Computed values

When hexagonal Zr5Sn3 (P63/mcm, no. 193) (r2SCAN structure) is calculated with r2SCAN+SOC + Boltzmann transport with a constant relaxation time (remark: the same calculation in r2SCAN missed its lab check on Hall coefficients for a constant mean free path; a component's sign depends on the scattering that is assumed), the ordinary Hall effect (OHE) coefficient in a weak a-axis magnetic field at 295 K (negative for electrons) is 1.35 ×10⁻¹⁰ m³/C, the ordinary weak-field Hall coefficient at 295 K with the field along the c axis (negative for electron-like carriers) is 15.6 ×10⁻¹⁰ m³/C and the orientationally averaged weak-field ordinary Hall coefficient at 295 K is 6.10 ×10⁻¹⁰ m³/C. We ran transition-state theory on r2SCAN+rVV10 on the reaction O-H* + Si(nPr)Cl3 → O-Si(nPr)Cl2* + HCl (first ligand exchange) on α-cristobalite SiO2(101) with 4.9 single silanols per nm² (1.63 nm² cell) (remark: this method missed its lab check on barriers; a higher saddle may lie on the way) and found that its decadic logarithm of the rate per available site in 1/s, from the gas phase over the barrier, at 1 Torr and 100 °C is -4.9, its decadic logarithm of the rate per available site in 1/s, from the gas phase over the barrier, at 1 Torr and 200 °C is -4.1, its decadic logarithm of the rate per available site in 1/s, from the gas phase over the barrier, at 1 Torr and 300 °C is -3.6, its decadic logarithm of the rate per available site in 1/s, from the gas phase over the barrier, at 1 Torr and 400 °C is -3.2, its log10(k/s⁻¹) from the adsorbed state at 100 °C is 0.3 and its log10(k/s⁻¹) from the adsorbed state at 200 °C is 2.6. When 2H-MoSe2 (P63/mmc) with Re on 12.5% of the Mo sites (2.0×10²¹ cm⁻³) (bulk layered crystal, periodic array of neutral dopants, at the undoped r2SCAN+rVV10 lattice, no spin-orbit coupling) is calculated with TASK on r2SCAN+rVV10 geometries (remark: not checked against measurements; the band is ill-defined at some k-points), the band velocity at the Fermi surface normalized to the undoped band's (corrected for the dopant array's band folding) is 1.05, the unfolded spectral weight at the Fermi level is 87 %, the fraction of the band's weight on rhenium at the Fermi surface is 23 % and the projected weight of the undoped band on the atom to be replaced, at the Fermi surface is 9.8 %. We ran r2SCAN+rVV10//rev-vdW-DF2 on the decomposition of *CCN to *CN and *C over CsCl-type RuSi(110) with mixed Ru/Si termination (remark: the same calculation in rev-vdW-DF2 missed its lab check) and found that its Ea from the adsorbed reactant is 1.38 eV. When a Zn atom (bonded to 2 Cl, and to 2 O of the surface) of intact adsorbed ZnCl2 on clean amorphous InGaZnO4 (coverage 0.86 per nm²) is calculated with r2SCAN+rVV10 (remark: one small patch, and a learned potential made the glass), the smallest bonded Zn–Cl distance is 2.24 angstrom, the Zn-Cl bond length (max) is 2.38 angstrom, the shortest Zn(adsorbate)–O(surface) bond length is 1.91 angstrom, the longest Zn–O(surf) bond length is 2.07 angstrom and the height above the topmost non-hydrogen atom of the adsorbate-free surface is 0.0 angstrom. We ran r2SCAN+rVV10 on the reaction N(surface) + 3 HF(g) → 3 F(surface) + NH3(g) on initially bare TiN(100), after replacing 1.4 N per nm² by 3 F each (0.71 nm² cell) (remark: not checked against measurements) and found that its average reaction energy from zero to this coverage is -3.57 eV. We ran r2SCAN+rVV10 on a surface Ru atom (bonded to H, O and 9 Ru, and to Si of the adsorbate; 1.0 Å below the adsorbate-free surface's top heavy atom; one of 2 alike) beside reacted SiH3(NMe2) (split into C2H7NSi (on Ru) and 2 × H (on Ru)) on O(2×2)/Ru(0001) surface with hcp-site O at 1/4 ML coverage (coverage 0.99 per nm²) (remark: other products may be lower) and found that its d(Ru–H) is 1.80 angstrom, its d(Ru–O) is 2.06 angstrom, its shortest Ru–Ru bond length is 2.67 angstrom, its largest bond length d(Ru–Ru) is 2.81 angstrom and its interatomic distance of the Ru-Si bond (substrate to adsorbate) is 2.34 angstrom. When Rh_Ge in zinc-blende GeSi (F-43m, no. 216) is calculated with r2SCAN with HSE06 band edges (remark: less sure for a partly filled d or f shell; not converged with the cell's size), the acceptor ionization energy (0/-1) is 0.78 eV and the Ec − ε(0/-1) is 0.31 eV. We ran optB88-vdW//rev-vdW-DF2 on Ta(HBr)(NH)Br adsorbed on N-terminated ε-TaN(10-11) (remark: the same calculation in rev-vdW-DF2 missed its lab check) and found that its reaction energy to form it from solid tantalum and gaseous HBr, NH3 and H2 is -4.04 eV. When wurtzite GaN with Mg on 16.7% of the cation sites and Ti on 16.7% of the cation sites (stress-free, one quasi-random Ga32Mg8Ti8N48 cell, uniform polarization reversal through the layered hexagonal structure) is calculated with DFT-r2SCAN (remark: not checked against measurements), the ferroelectric switching energy barrier is 259.7 meV per formula unit, the energy of the polarization-reversed state with respect to the starting state, for a fixed dopant arrangement is 1.2 meV per formula unit and the half of the polarisation reversal 2P_s along the c-axis is 126.9 μC/cm2. When MoOF(a) → MoF(a) + O(a) on the Mo(110) surface with a preadsorbed carbon density of 8.9 atoms/nm² (1.12 nm² cell) is calculated with RPBE//rev-vdW-DF2 (remark: the layer has a lower arrangement that the search missed; the surface itself rearranges; the layer rearranges into a higher form than its reference, and a lower one may exist; may include a further rebuilding of the surface; the top lies below the separated reactants or products), the coverage-induced shift of the transition-state energy from its clean-surface value, both relative to the gas phase is -1.12 eV. When the aqueous oxidation of the Ge-H bond of GeH2(GeH3)-H (a cluster model of germanium) by HO2⁻ (3 further explicit waters, etchant at 1 mol/L, one-step oxidation) is calculated with ωB97M-V/C-PCM//B3LYP-D4 (remark: this method missed its lab check; the change with temperature is unreliable; B3LYP-D4 and ωB97M-V disagree, so the saddle may be misplaced; probably too high, as this functional overestimates saddles with a long O-O bond; ωB97M-V's barriers for Ge and SiGe are far above those from measured etch rates), the log10(k_Eyring/s⁻¹) per bond at 80 °C with 1 mol/L etchant is -10.9.